Crystal  System  Theory  Remark  Hf 4f7/2 BE (vs. E_vac of the adsorbate-free surface, one-point calibration to experiment) [eV]
hydroxylated (-111) surface of monoclinic HfO2 with 2.3 terminal and 2.3 bridging OH groups per nm²  surface Hf atom (bonded to 7 O and H; 2.0 Å below the adsorbate-free surface's top heavy atom) beside intact adsorbed SiH3(NEt2), adsorbed at a surface density of 0.76 × 10¹⁴ per cm²  r²SCAN ΔSCF on r²SCAN+rVV10 geometries  its lab check passed, but had no case like this; its calibration, in a metal, may not carry over; less sure for a transition metal in a compound  21.42